- niobium trialuminide in I4/mmm, tetragonal, D0_22, constant P = −2 GPa, tension ∥ [001], other stress components relaxed, stress and strain relative to the hydrostatic reference: DFT (PBEsol) true tensile stress (at 15% tensile strain) 25.8 GPa
- tantalum disilicide in P6_222, hexagonal, isolated [0001] nanowire with a diameter of 0.47 nm, made, one 8-atom Ta3Si5 unit per period, alternative magnetic configuration with atomic moments totaling 0.11 μB, the largest 0.04 μB: r2SCAN meta-GGA relative energy per 8-atom cell (above its nonmagnetic state) -0.003 eV